Simulation summary

Mo2Ni3O11Te [C2/m, No. 12] / HSE06 / ε∞ 4.36 / refractive index 2.09 / birefringence 0.114 / normal-incidence reflectance below the band gap 0.124 / electronic polarisability 26.0 Å³ per formula unit
BaO9Ti4 [Pmmn, No. 59] / r2SCAN / dimensionless Fröhlich hole–LO-phonon coupling strength 5.9 / Fröhlich α for electrons 4.2
CuGa4PdY2 [Amm2, No. 38] / r2SCAN / plasma frequency ωp 3.3 eV / RMS Fermi speed 0.52 ×10⁶ m/s / logarithmic average phonon frequency ω_log 15 meV / λ-weighted rms phonon frequency √⟨ω²⟩ 17 meV / λ⟨(ħω)²⟩ 83 meV² / phonon energy at which the cumulative electron-phonon coupling λ(ω) reaches half its total 15 meV
O2RbTm [R-3m, No. 166] / r2SCAN / square root of the c-axis mean-square displacement (MSD) of Rb at 298 K 0.099 angstrom / square root of the mean-square displacement (MSD) of Rb along an axis normal to c at 298 K 0.103 angstrom / square root of the c-axis mean-square displacement (MSD) of Tm at 298 K 0.072 angstrom / square root of the mean-square displacement (MSD) of Tm along an axis normal to c at 298 K 0.060 angstrom / square root of the c-axis mean-square displacement (MSD) of O at 298 K 0.081 angstrom / square root of the mean-square displacement (MSD) of O along an axis normal to c at 298 K 0.076 angstrom
AsBiMgO5 [P-1, No. 2], evaluated at temperature T = 600 K / r2SCAN / cutoff frequency for 50% of the phonon heat transport 41 cm⁻¹ / cutoff frequency for 90% of the phonon heat transport 209 cm⁻¹
GaLiMo2O8 [P-1, No. 2], mobile electrons / r2SCAN+SOC (remark: The electrons are so heavy that they may hop rather than move in bands, which the calculation assumes) / 600 K Seebeck coefficient when doped to 1e+18 carriers per cubic centimeter -785 μV/K / 600 K Seebeck coefficient when doped to 1e+19 carriers per cubic centimeter -586 μV/K / 600 K Seebeck coefficient when doped to 1e+20 carriers per cubic centimeter -388 μV/K / 600 K Seebeck coefficient when doped to 1e+21 carriers per cubic centimeter -185 μV/K
AsSiTe3 [R-3, No. 148], positive charge carriers (holes) / HSE06+SOC / 900 K Seebeck coefficient when doped to 1e+18 carriers per cubic centimeter 448 μV/K / 900 K Seebeck coefficient when doped to 1e+19 carriers per cubic centimeter 454 μV/K / 900 K Seebeck coefficient when doped to 1e+20 carriers per cubic centimeter 260 μV/K / 900 K Seebeck coefficient when doped to 1e+21 carriers per cubic centimeter 82 μV/K
HoNaSe2 [R-3m, No. 166], evaluated at temperature T = 300 K / r2SCAN+rVV10 / median group velocity of heat-carrying phonons along the direction of lowest thermal conductivity 1.0 km/s / median phonon lifetime (heat-carrying modes, minimum-κ direction) 12 ps
BaVO2(PO4) [P21/c], at 300 K / r2SCAN / median phonon MFP for thermal transport 19 nm / median group speed of heat-conducting phonon modes 2.4 km/s / thermal-conductivity-weighted median phonon lifetime 7.3 ps
CuLaMgSe3 [P2_1/m, No. 11], evaluated at temperature T = 300 K / r2SCAN / median phonon MFP for thermal transport 24 nm / median group speed of heat-conducting phonon modes 2.1 km/s / thermal-conductivity-weighted median phonon lifetime 10 ps
As4GeSe8 [F-43m, No. 216], positive charge carriers (holes) / HSE06+SOC / 600 K Seebeck coefficient when doped to 1e+18 carriers per cubic centimeter 669 μV/K / 600 K Seebeck coefficient when doped to 1e+19 carriers per cubic centimeter 473 μV/K / 600 K Seebeck coefficient when doped to 1e+20 carriers per cubic centimeter 279 μV/K / 600 K Seebeck coefficient when doped to 1e+21 carriers per cubic centimeter 104 μV/K
Se4SiZn2 [I-42m, No. 121], mobile electrons / r2SCAN+SOC / 300 K Seebeck coefficient when doped to 1e+18 carriers per cubic centimeter -308 μV/K / 300 K Seebeck coefficient when doped to 1e+19 carriers per cubic centimeter -132 μV/K / 300 K Seebeck coefficient when doped to 1e+20 carriers per cubic centimeter -36 μV/K
PS4Sc [P-1, No. 2], evaluated at temperature T = 600 K / r2SCAN+rVV10 / lattice thermal conductivity κL of an individual 100 nm crystallite along the a axis 2.3 W m-1 K-1 / phonon thermal conductivity in the b direction inside one 100 nm grain 1.5 W m-1 K-1 / lattice thermal conductivity along the c axis within a single 100 nm grain 0.49 W m-1 K-1
O12S3TiZn [R3c, No. 161] / r2SCAN (remark: without LO-TO splitting) / ω_max(Γ) 1344 cm⁻¹
CuO2Pt [Pmna, No. 53], evaluated at temperature T = 600 K / r2SCAN / cubic-to-harmonic force ratio in percent at classical thermal displacements 21 / percentage share of four-phonon interactions in the scattering of heat-conducting phonons 21 / 100 × κC/(κP + κC) 1
Bi2CaO6Zr [R3, No. 146] / HSE06 / ε∞ 4.79 / refractive index 2.19 / birefringence 0.059 / normal-incidence reflectance below the band gap 0.139 / electronic polarisability 20.1 Å³ per formula unit
InSSeY [P-6m2, No. 187] / r2SCAN and r2SCAN+rVV10 (remark: signs depend on the cell's orientation) / Pockels coefficient r22 -1.04 pm/V
AgCoCr4Se8 [F-43m, No. 216], evaluated at temperature T = 300 K / r2SCAN / frequency ω at which the normalized cumulative κL of 100 nm grains reaches 50% 48 cm⁻¹ / frequency ω at which the normalized cumulative κL of 100 nm grains reaches 90% 127 cm⁻¹
EuO2Rb [R-3m, No. 166] / PBEsol+U (remark: without LO-TO splitting) / ω_max(Γ) 447 cm⁻¹
NaNb3O8 [Ibam, No. 72], mobile electrons / r2SCAN+SOC / 900 K Seebeck coefficient when doped to 1e+18 carriers per cubic centimeter -721 μV/K / 900 K Seebeck coefficient when doped to 1e+19 carriers per cubic centimeter -523 μV/K / 900 K Seebeck coefficient when doped to 1e+20 carriers per cubic centimeter -326 μV/K / 900 K Seebeck coefficient when doped to 1e+21 carriers per cubic centimeter -135 μV/K
ErPdAl [Pnma] / r2SCAN / room-temperature resistivity 28.0 μΩ·cm
ordered Mg2Ge0.5Si0.5 [P4/mmm, No. 123] / r2SCAN / maximum phonon frequency 353 cm⁻¹ / phonon band center 213 cm⁻¹ / Debye temperature ΘD based on the mean phonon frequency ⟨ω⟩ 409 K / largest phonon band gap 0 cm⁻¹ / ZPE 39.7 meV/atom / specific heat at constant volume at 298 K 0.688 J/g·K
CaCl2·6H2O [P321, No. 150], positive charge carriers (holes) / HSE06+SOC / peak thermoelectric power factor per relaxation time at room temperature 18 ×10¹⁰ W/(m K² s) / peak thermoelectric power factor per relaxation time at 600 K 29 ×10¹⁰ W/(m K² s) / peak thermoelectric power factor per relaxation time at 900 K 32 ×10¹⁰ W/(m K² s)
B5IMg8N10 [Imma, No. 74] / r2SCAN (remark: without LO-TO splitting) / ω_max(Γ) 1844 cm⁻¹